Computed values

With r2SCAN+U, we obtain for K2NiO3 (C2/c) an enthalpy of formation of -1.20 eV/atom. Calculations on KSbAsCl7 (Ima2) with r2SCAN+rVV10 yield an enthalpy of formation of -1.24 eV/atom.